| Crystal | Symmetry | Case | Functional | Remark | Result |
|---|---|---|---|---|---|
| AuInSn2 | P4/mmm | - | PBEsol | - | enthalpy of formation -0.1 eV atom⁻¹ |
| V₃W₅ | Im3̄m | ε_biax = -1.5% in the (110) plane | PBEsol | - | average DOS within approximately ±0.2 eV of the Fermi level 0.522 states/eV per atom; strain energy 9.549 meV per atom; average in-plane normal stress (+ tensile, − compressive) -6.925 GPa |
| YGe2 | I4/mmm | - | r2SCAN | - | enthalpy of formation -0.4 eV atom⁻¹ |
| A15 Ta₃Au | - | - | optB88-vdW | - | average DOS within approximately ±0.2 eV of the Fermi level 1.482 states/eV per atom |
| Lu2NiZn | Fm-3m | - | PBEsol | - | elastic modulus C44 45.20 GPa; direction-averaged ωp 4.496 eV; ρ0λ averaged over transport directions 13.64 10⁻¹⁶ Ω m²; Poisson's ratio from the Hill-averaged bulk and shear moduli 0.298; polycrystalline P-wave velocity 3.715 km/s; vt (polycrystal) 1.993 km/s |
| VRuAu₂ | P4/mmm | - | r2SCAN | doubtful | magnetization M 0.3 μB/atom |
| HgPb2Cl4 | C2/m | - | PET-OMAD-S (machine-learned potential) | - | compression modulus 9 GPa |
| CoPt3 | Pm-3m | +3% biaxial strain in the (001) plane, other dimensions held | MEAM (force field) | without LO-TO splitting | highest phonon wavenumber at q = 0 (without LO–TO splitting) 180 cm^-1 |
| K2Li2TiTe4 | C222 | - | r2SCAN | - | static εr 11 |
| CrPt₅ | P6̄2m | - | HISS | not the ground state | cell volume per atom 15 Å³/atom |
| Ti3VC2As2 | P3m1 | on the lattice of Ti3VC2Sb2 | HSE12 | - | calculated band gap Eg 0.0 eV |
| AgCdPO₄ | I4̄ | - | PBEsol | - | static εr 8 |